Computed values

monoclinic gallia, H–H complex (H_i–H_i), ground-state configuration in each charge state
functional: r²SCAN
remark: not checked against measurements
algebraically smallest eigenvalue of P_ij, the elastic dipole tensor, in the 0 charge state (positive if the crystal expands): 5.8 eV
P_2 (q = 0), elastic dipole tensor eigenvalue with P_1 ≤ P_2 ≤ P_3 (positive for expansion): 6.9 eV
P_1 in the 0 charge state (elastic dipole principal values ordered P_1 ≥ P_2 ≥ P_3, positive for dilatation of the crystal): 10.0 eV

aqueous cleavage of the Si-O bond of SiF2-O in the ring SiF2O(SiH2O)4 (a cluster model of SiO2) by acid hydrolysis with H3O⁺, plus 3 explicit H2O, etchant conc. 1 M, proceeding associatively on a path other than the lowest found
functional: ωB97M-V/C-PCM//B3LYP-D4
remark: this method missed its lab check; probably too high, as the hydronium must stay beside the bond
Δ‡G at 25 °C (greatest increase from the reactants or any preceding local minimum): 106.4 kJ/mol

surface reaction Rh(CH2CHCH2)3(ads) + O(ads) → Rh(CH2CHCH2)2(ads) + CH2CH(CH2)O(ads) on Rh(211)
functional: rev-vdW-DF2
remark: this method puts whole depositions too far uphill
surface reaction energy ΔE, each adsorbate in its own cell: 0.10 eV

non-crystalline Ta2O5 with 4.7 surface OH groups per square nanometer, reaction O-H* + Hf(MeCp)2Me2 → O-Hf(MeCp)2Me* + CH4 (Hf(MeCp)2Me2 = dimethylbis(methylcyclopentadienyl)hafnium), 1.27 nm² surface unit cell, gas-phase pressure of 10 Pa
functional: transition-state theory on ωB97M-V//r2SCAN+rVV10
remark: r2SCAN+rVV10 missed its lab check on sticking probabilities; one patch of a glass that a learned potential made; the saddle covers only part of the step; the slab has a lower form
k_B T² d ln k/dT for the reaction from the adsorbed state at 250 °C: 0.44 eV
log10 of the forward rate constant from the adsorbed state (s⁻¹) at 250 °C: 7.9
log10 of the rate constant of the reverse reaction in s⁻¹ at 250 °C: -11.1
base-10 logarithm of the reactive sticking coefficient, 250 °C: 0.0

non-crystalline InGaZnO4 with 6.9 surface OH groups per square nanometer, reaction [C6H6N]* + HfCl4 → Cl* + [C6H6N]HfCl3 at a full inhibitor layer of aniline (bound by aniline + OH* → C6H6N* + H2O; 4.3 per nm²), supercell area of 1.16 nm²
functional: rev-vdW-DF2//r2SCAN+rVV10
remark: not checked against measurements; one patch of a glass that a learned potential made; the slab has a lower form
TS energy relative to separated reactants: 0.74 eV
activation energy from the adsorbed state: 1.18 eV
energy of the adsorbed products relative to the separated reactants: 0.56 eV
reaction energy including product desorption, relative to the separated reactants: 0.30 eV

a-InGaO (In:Ga = 3:1), In atom (bonded to 5 O; 3.00 Å from the defect) at an O vacancy holding one H (charge -1; as H on metal; the missing O was bonded to 1 In and 2 Ga; nearest metals Ga at 1.7 Å, Ga at 1.9 Å, In at 2.0 Å, In at 3.2 Å and Ga at 3.2 Å)
functional: LAK on r2SCAN geometries
remark: such values missed their lab check, which had only other elements; a learned potential made the glass; it may ionize in a larger cell; metals trap two of the electrons, and in HSE06 such forms are almost never as stable as charge +1
nuclear quadrupole interaction constant C_Q(¹¹⁵In): -175 MHz

non-crystalline Al2O3 with 7.2 surface OH groups per square nanometer, H2O adsorbed on a full inhibitor layer of bis(dimethylamino)dimethylsilane (bound by SiMe2(NMe2)2 + H* → SiC4H12N* + C2H7N; 1.8 per nm²), supercell area of 1.11 nm²
functional: r2SCAN+rVV10
remark: this method missed its lab check on layers' densities and losses; one patch of a glass that a learned potential made; the slab has a lower form
adsorption energy of the intact molecule, negative when bound: -0.88 eV

silicon (100) surface, 2×1 dimer reconstruction, with one hydrogen atom on each dimer atom, inhibitor layer of butanal (bound by butanal + H* → C4H9O*), supercell area of 1.18 nm²
functional: ωB97M-V//r2SCAN+rVV10
remark: r2SCAN+rVV10 missed its lab check on layers' densities and losses; this layer may not form
reaction energy per additional molecule on increasing the coverage from 5.1 to 5.9 nm⁻²: -1.91 eV
reaction energy per additional molecule on increasing the coverage from 5.9 to 6.8 nm⁻²: -1.72 eV

β-Si3N4(0001) with 6.0 NH2 and 6.0 NH per nm², band of the N-H stretch of hydrogen-bonded NH2 bonded to two Si (2 modes per cell) at the reacting site after the step N-MoF5* + N2H4 → N-MoF4(NHNH2)* + HF (earlier: MoF6 binds at N-H and loses F as HF; one surface proton had also moved), 1.5 nm² cell
functional: r2SCAN+rVV10
remark: such values missed their lab check in r2SCAN+rVV10; the product may have lower forms; rough for a hydrogen-bonded group
anharmonic wavenumber ν̃_anh (Morse approximation): 2907 cm^-1

one Cl-for-Al substitution 5.4 Å deep in Al3Ti(110) with Al termination
functional: rev-vdW-DF2
remark: this method missed its lab check on pure metals
substitution energy ΔE_sub (Cl source: HCl gas minus 0.5 H2, Al sink: solid Al): 2.04 eV

tetragonal (P42/nmc) HfO2 with Ti on 6.25% of the cation sites, clamped to the polar phase's (001) plane at -3% biaxial strain, in its own lowest orientation, one quasi-random Hf30Ti2O64 cell
functional: r2SCAN+rVV10
remark: the tetragonal cell is distorted, and is tetragonal only on average
average transverse effective charge Z*_T of Ti: 5.18 e
average transverse effective charge Z*_T of Hf: 5.24 e
average transverse effective charge Z*_T of O: -2.62 e

a-InZnO (In:Zn = 1:3), Zn atom (with a share of the trapped electrons; neighbours O at 1.92, 1.99 and 2.13 Å; nearest metal Zn at 2.39 Å; 1.83 Å from the defect) at an O vacancy holding one H (charge -1; as H on metal; the missing O was bonded to 1 In and 3 Zn; nearest metals Zn at 1.5 Å, Zn at 1.7 Å, Zn at 1.8 Å, Zn at 2.6 Å and Zn at 2.9 Å)
functional: HSE06 ΔSCF on r2SCAN geometries
remark: not checked against measurements; a learned potential made the glass; metals trap two of the electrons, and in HSE06 such forms are almost never as stable as charge +1; without the cell's charged background, about 0.2 eV higher per unit of positive charge
Zn 2p core-level binding energy shift relative to the Zn average in the defect-free film: 0.25 eV

gaseous HfFCl2, name: dichlorofluorohafnium
functional: ωB97X-D3(BJ)
E_ZPE: 0.105 eV

gaseous RuF(CO)4, name: tetracarbonylfluororuthenium
functional: ωB97M-V//ωB97X-D3(BJ)
remark: not checked against measurements
ionization energy without geometry relaxation: 7.88 eV
adiabatic ionization energy: 7.46 eV
vertical EA: 1.86 eV
EA (adiabatic): 2.49 eV
VDE of the anion: 3.55 eV

gaseous ZrMeCl, name: chloro(methyl)zirconium
functional: binary-encounter-Bethe (BEB) theory on Hartree-Fock orbitals with an ωB97M-V threshold
remark: not checked against measurements; its ionization threshold is unsure; Hartree-Fock's electronic state may differ from DFT's; a ground state's spin is unsure
rate coefficient for ionization by electron impact (Maxwell–Boltzmann distribution, k_BT_e = 2 eV): 1e-15 m³/s
rate coefficient for ionization by electron impact (Maxwell–Boltzmann distribution, k_BT_e = 3 eV): 5.2e-15 m³/s
rate coefficient for ionization by electron impact (Maxwell–Boltzmann distribution, k_BT_e = 5 eV): 2.4e-14 m³/s
rate coefficient for ionization by electron impact (Maxwell–Boltzmann distribution, k_BT_e = 10 eV): 1e-13 m³/s

Mg3Ir (P63cm), r2SCAN structure
functional: HSE
Fermi velocity averaged over the Fermi surface: 8.11 ×10⁵ m/s

polar orthorhombic (Pca21) ZrO2 with B on 12.5% of the cation sites and compensating vacancies on 3.12% of the O sites, stress-free, one quasi-random Zr28B4O62 cell
functional: r2SCAN+rVV10
remark: the polar phase is strongly distorted
average transverse effective charge Z*_T of B: 2.43 e
average transverse effective charge Z*_T of Zr: 5.24 e
average transverse effective charge Z*_T of O: -2.52 e

a-TiSi2O6, one H2 molecule, energetically preferred site in one glass model, centered 3.01 Å from the nearest atom of the unperturbed network, closest approach H–O at 2.72 Å, guest at rest
functional: r2SCAN+rVV10
remark: a learned potential made the glass
q_Bader(molecule): 0.00 e
internuclear distance of the molecule's bond: 0.748 angstrom
maximum atomic displacement of the glass: 0.06 angstrom
strain energy stored in the glass: 0.00 eV

α-cristobalite SiO2(101) surface with a coverage of 4.9 F/nm², etch step (*O)SiF3 + CF4(g) → *OCF3 + SiF4(g) (CF4 breaking the last Si-O back bond; once the site has reacted with 2 HF), in-plane cell area of 1.63 nm²
functional: r2SCAN+rVV10
remark: charges from the smooth valence density
Bader charge of the reacting Si atom at the transition state: 3.30 e
Bader charge of the reacting O atom at the transition state: -1.57 e
Bader charge of the reacting C atom at the transition state: 2.65 e
Bader charge of the reacting F atom at the transition state: -0.84 e

*CHCHCHCHCH → *CHCHCHCHC + *H over Co(0001)
functional: rev-vdW-DF2
remark: not checked against measurements
surface reaction energy ΔE, each adsorbate in its own cell: -0.18 eV

monoclinic HfO2(010) between TiN(001) electrodes with 3.7 more O per nm², added O atom (bonded to 2 Hf at 2.03 to 2.17 Å and 2 Ti at 2.07 to 2.51 Å; 2.0 Å into the monoclinic HfO2(010) from the electrode's outer plane) at interstitial O (2.0 Å into the monoclinic HfO2(010) from the electrode's outer plane) in a stack
functional: LAK ΔSCF on r2SCAN geometries
remark: atoms' shifts narrowly missed their lab check; one small model of the interface; includes a wider rearrangement of the stack; the oxide's binding energies are probably too high
XPS binding energy of O 1s with respect to the Fermi level, calibrated to a single experimental line: 530.14 eV

the gas-phase protolysis SiH(CH3)3 + HCOOH → SiH(CH3)2(OCHO) + CH4
functional: transition-state theory with Eckart tunneling on ωB97M-V//ωB97X-D3(BJ)
remark: this method missed its lab check on rates
log10 of the reaction efficiency k/k_coll at 100 °C in the high-pressure limit: -27.3
log10 of the reaction efficiency k/k_coll at 200 °C in the high-pressure limit: -22.8
log10 of the reaction efficiency k/k_coll at 300 °C in the high-pressure limit: -19.8
log10 of the reaction efficiency k/k_coll at 400 °C in the high-pressure limit: -17.6

RuCp2/Mo(110) (clean surface), molecularly adsorbed at 0.89 per nm²
functional: vdW-DF2
remark: the same calculation in r2SCAN+rVV10 missed its lab check; partly dissociated, with a bond stretched by over 18%
ΔE_ads (negative means binding): -2.16 eV

Ca-doped m-ZrO2 (P21/c), 3.12 cat% Ca, with 1.56% compensating O vacancies, polar-phase (001) in-plane lattice, ε_∥ = 0%, this phase in its lowest-energy epitaxial orientation, single quasirandom Zr31CaO63 supercell
functional: r2SCAN+rVV10
mean q_B(Ca): 1.57 e
mean q_B(Zr): 2.68 e
mean q_B(O): -1.34 e